Q: What does r²SCAN give for a (120)-oriented surface of Nb3C (space group Pmmn)?
A: The surface energy is 2.72 J/m².

Q: What does r²SCAN give for Fe2Ga (space group P6_222)?
A: The shear modulus is 50 GPa and the Young's modulus is 136 GPa.

Q: What does r²SCAN give for ScSbSe2S (space group Pnma)?
A: The volume is 26.2 Å³ per atom.

Q: What does Meep, on r²SCAN with the gap of HSE06 give for CsGaSe2 (space group C2/c)?
A: The wire grid's extinction ratio at 193 nm is 31.4 dB and the wire grid's transmittance at 193 nm is 27 %.